PBEsol on HSE06 geometries predicts that a B–vacancy defect pair (BGa–VGa) in wurtzite GaN (charge 0, spin 3/2, about C1 symmetry, nucleus: Ga with 4 N at 1.92 to 2.00 Å, 2.0 Å from the atom with the most spin) has a ⁶⁹Ga quadrupole coupling constant of 12.2 MHz and a Voronoi atomic spin population ρ of -0.001 electrons.